{"formula": "VScSb", "sg": "Pnma", "case": "(100) face, slab thickness = 10.7 Å", "xc": "DFT-PBEsol", "magnetic moment [μB/atom]": 0.33}
{"formula": "NbTi3Zr3N7", "sg": "R3m", "case": "Hf at the Zr position (HfZr) (site 2 of 3), 11.1% Hf doping", "xc": "DFT-r2SCAN", "cell length a [Å]": 3.118, "c-axis length [Å]": 53.58, "mean distance between the dopant and its 6 nearest neighbours [Å]": 2.228, "volumetric strain based on volume per atom [%]": -0.229}
{"formula": "VZrHfN3", "sg": "Imm2", "case": "(010) face, slab thickness = 6.7 Å", "xc": "DFT-r2SCAN", "DOS within ~0.2 eV of EF [states/eV per atom]": 0.283, "spin polarisation near the Fermi level [%]": 15.48, "largest atomic spin magnetic moment [μ_B]": 1.972}
{"formula": "KYSiSe3S", "sg": "P21", "xc": "GW (G₀W₀@r2SCAN)", "calculated band gap Eg [eV]": 4.00}
{"formula": "Ta3CuAu2Zn6", "sg": "Cmmm", "xc": "SevenNet-0 (machine-learned potential)", "formation energy per atom [eV atom⁻¹]": -0.17}
{"formula": "Cu2CaSb2O4Se2", "sg": "I4/mmm", "case": "neutral vacant Cu site (VCu), 44-atom supercell, elemental reference states", "xc": "rVV10", "remark": "doubtful: it relaxed to a cell whose proportions differ from the given one's by over 8%", "defect formation energy [eV]": 0.96}
{"formula": "CsLi2Sb", "sg": "Pmmn", "xc": "DFT-HSE06", "remark": "doubtful", "hole effective mass mh* harmonically averaged over directions [mₑ]": 0.371}
{"formula": "AgPd4Ca5", "sg": "P4/mmm", "case": "(110) face, slab thickness = 9.9 Å", "xc": "DFT-r2SCAN", "average nearest-neighbor distance [Å]": 2.913, "film thickness (nucleus to nucleus) [Å]": 7.797, "min. internuclear distance [Å]": 2.837}
{"formula": "Cu2Tl2GeTe4", "sg": "Fmm2", "case": "(110) face, slab thickness = 16.5 Å", "xc": "DFT-PBEsol", "surface energy σ [J/m^2]": 0.22}
{"formula": "WMoBa6O12", "sg": "R-3", "xc": "DFT-PBEsol", "formation energy per atom [eV atom⁻¹]": -2.71}
{"formula": "half-Heusler IrTaGe", "xc": "DFT-PBEsol", "remark": "without LO-TO splitting", "highest-frequency Γ mode without LO–TO splitting [cm^-1]": 209}
{"formula": "InPt2Mg", "sg": "P4/mmm", "case": "Zn at the In position (ZnIn), 1-in-8 replacement", "xc": "SG4", "DOS within ~0.4 eV of EF [states/eV per atom]": 0.255}
{"formula": "Zr6NiGa2", "sg": "P-62m", "case": "neutral Ga interstitial, 27-atom cell, from the pure elements", "xc": "TM", "remark": "doubtful: it includes the strain energy of another functional's geometry", "defect formation energy [eV]": 0.48}
{"formula": "bcc niobium", "xc": "r2SCAN+SOC", "DOS within ~0.4 eV of EF [states/eV per atom]": 1.418}
{"formula": "Sn2In3RhSc3", "sg": "P31m", "case": "neutral Rh on the Sc site (RhSc), simulation box of 27 atoms", "xc": "r2SCAN+rVV10", "DOS within ~0.4 eV of EF [states/eV per atom]": 0.376}
{"formula": "Ti2FePtSb2", "sg": "I-42d", "case": "(110) surface, 6.4 Å film", "xc": "DFT-PBEsol", "CBM depth below vacuum [eV]": 4.30}
{"formula": "TiMnInS3", "sg": "Cmcm", "xc": "DFT-r2SCAN", "remark": "not the ground state; doubtful", "cell length a [Å]": 3.601, "unit-cell parameter b [Å]": 13.46, "c-axis length [Å]": 9.836}
{"formula": "SmNi2Ge2", "sg": "I4/mmm", "case": "(100) surface, 4.1 Å film", "xc": "DFT-PBEsol", "DOS within ~0.2 eV of EF [states/eV per atom]": 2.349, "spin polarisation near the Fermi level [%]": 74.90}
{"formula": "diamond cubic Si", "sg": "Fd-3m", "case": "Co substituting for Si, 1 in 32", "xc": "B1WC", "calculated HOMO-LUMO energy gap ΔEHL [eV]": 0.000, "total magnetic moment per cell [μ_B]": 1, "largest atomic spin magnetic moment [μ_B]": 1.139}
{"formula": "AgNa2Cl3", "sg": "I4/mmm", "case": "(001) face, slab thickness = 8.3 Å", "xc": "DFT-r2SCAN", "E_vac − E_VBM [eV]": 5.07}
{"formula": "Ga4NPAs2", "sg": "P-4m2", "case": "neutral N on the P site (NP), simulation box of 32 atoms", "xc": "HISS", "calculated largest eigenvalue gap in the neighborhood of the Fermi level [eV]": 0.644, "calculated HOMO-LUMO energy gap ΔEHL [eV]": 0.644}
{"formula": "Al8P2As3Sb3", "sg": "Cm", "case": "Se at the Sb position (SeSb) (site 1 of 3), 1-in-12 replacement", "xc": "r2SCAN+D3(BJ)+SOC", "remark": "doubtful: it includes the strain energy of another functional's geometry", "substitution energy E_sub [eV]": -0.47}
{"formula": "Ag2FeLa5", "sg": "Pbam", "xc": "DFT-PBEsol", "cell length a [Å]": 9.054, "unit-cell parameter b [Å]": 12.17, "c-axis length [Å]": 4.090, "mass per unit volume [g cm⁻³]": 7.121, "average nearest-neighbor distance [Å]": 2.829, "min. internuclear distance [Å]": 2.666}
{"formula": "RuGdSi", "sg": "P4/nmm", "case": "(100) face, slab thickness = 4.2 Å", "xc": "r2SCAN+SOC", "magnetic moment [μB/atom]": 2.51}